DFT results

| Formula | Symmetry | Case | Method | Remark | Result |
|---|---|---|---|---|---|
| double perovskite Ca2MgWO6 | - | Mg(W) | r2SCAN with HSE06 band edges | further charges may be stable | unpaired electrons (charge -2) 2; unpaired electrons (charge -3) 1; unpaired electrons (charge -4) 0.00 |
| barium osmium fluoride (BaOs2F12) | P-1, triclinic | - | r2SCAN+rVV10 | - | exfoliation energy 17.1 meV/Å²; exfoliation energy 27 meV/atom; layer ionisation energy 8.69 eV; layer electron affinity 6.48 eV |
| calcium platinum silicide (CaPtSi) | P2_13, cubic | (100) surface plane, terminated by Pt over Ca | r2SCAN meta-GGA | - | surface energy 1.35 J/m2 |
| Ag2CuAsSe4 | I-4 | Se vacancy, in the growth that favours it most | r2SCAN+rVV10 with HSE06 band edges | further charges may be stable | formation energy with Fermi level in mid gap 0.86 eV |
| In0.875Co0.125Sb | F-43m, cubic | disordered solid solution | r2SCAN+rVV10 | - | energy of formation -0.09 eV/atom |
| magnesium nickel oxide (MgNiO3) | Pnma, orthorhombic | (010) surface plane, terminated by MgO over O, from the bulk band edges | HSE06 hybrid DFT | - | electron affinity 5.23 eV |
| Lu2Mo3O12 | Pbcn | Zr on Lu's site, in the growth that favours it most | r2SCAN with HSE06 band edges | further charges may be stable | formation energy with Fermi level at valence band top (charge +1) -3.36 eV; formation energy with Fermi level at valence band top (charge 0) 1.30 eV |
| Cd0.879Pb0.121Te | F-43m, cubic | disordered solid solution | r2SCAN+rVV10 | The cell didn't keep the structure that is given, since its atoms moved up to 1.0 Å from their sites and it was strained by 4%, so its values are those of a distorted form | energy of formation -0.46 eV/atom |